DFT results

1. ordered Hg0.375Zn0.625S0.375Se0.625 (space group P3m1, No. 156), neutral Se-on-Zn antisite defect (Se_Zn) (site 4 of 5), relative to the pure elements, supercell of 48 atoms: r2SCAN+D4 formation energy 3.23 eV
2. Y2GaSnGe (space group P21/m), neutral Y vacancy, 30-atom cell, from the pure elements: PBEsol formation energy 3.74 eV
3. La2Pd3NiGa2 (space group P3m1), neutral Ni-on-Ga antisite (next to 3 Ni and 3 Pd), 32-atom cell, from the pure elements: MACE-MPA-0 (machine-learned potential) formation energy 1.31 eV
4. MgZnSe2 (space group Cm), neutral O interstitial, 24-atom cell, from the pure elements: optB86b-vdW (remark: doubtful: it includes the strain energy of another functional's geometry) formation energy -1.15 eV
5. LuPd2Si2 (space group I4/mmm, No. 139), neutral Pd interstitial (Pd_i), relative to the pure elements, supercell of 25 atoms: OFR2 (remark: doubtful: it includes the strain energy of another functional's geometry) formation energy 1.21 eV
6. TiS2 (space group I4/m), neutral S vacancy (site 2 of 2), 36-atom cell, S-rich: HSE06 (remark: doubtful: it includes the strain energy of another functional's geometry) formation energy 1.97 eV
7. BaSr2CrF8 (space group P-1), neutral Cu interstitial, 36-atom cell, from the pure elements: PBEsol formation energy 2.88 eV
8. Nb4CoAs (space group P4/mcc, No. 124), neutral As-on-Nb antisite defect (As_Nb), relative to the pure elements, supercell of 24 atoms: r2SCAN+rVV10 formation energy 0.39 eV
9. CsMnO6At (space group P312, No. 149), neutral O interstitial (O_i), relative to the pure elements, supercell of 27 atoms: PBEsol (remark: doubtful: the cell isn't fully relaxed) formation energy 3.22 eV
10. MoIr2Co (space group I4/mmm), neutral H interstitial, 32-atom cell, from the pure elements: r2SCAN formation energy 0.35 eV
11. CaPS3, neutral S-on-P antisite defect (S_P) in a sheet, relative to the pure elements, supercell of 40 atoms: r2SCAN+D3(BJ)-ATM formation energy 3.16 eV
12. W3Rh5 (space group Amm2), neutral Rh vacancy (site 3 of 3), 32-atom cell, W-rich: PET-OMat-S (machine-learned potential) formation energy 2.89 eV
13. Ti3Mn8Al (space group P3m1, No. 156), neutral vacancy on the Ti sublattice (V_Ti) (next to 1 Al, 12 Mn and 3 Ti), relative to the pure elements, supercell of 36 atoms: optB88-vdW (remark: doubtful: it includes the strain energy of another functional's geometry) formation energy 3.84 eV
14. Ba3ScFe2O9 (space group P-3m1), neutral Ba vacancy (site 1 of 2), 30-atom cell, from the pure elements: r2SCAN+rVV10 (remark: doubtful: the cell isn't fully relaxed) formation energy 9.66 eV
15. ordered Ta0.8125Nb0.1875 (space group Amm2, No. 38), neutral vacancy on the Ta sublattice (V_Ta) (site 2 of 7), in the niobium-rich limit, using a cell of 32 atoms: PET-MAD-S 1.6 (machine-learned potential) formation energy 2.78 eV
16. ordered Hf0.75Ti0.25O2 (space group P-43m, No. 215), neutral O interstitial (O_i), relative to the pure elements, supercell of 24 atoms: SevenNet-0 (machine-learned potential) formation energy 2.51 eV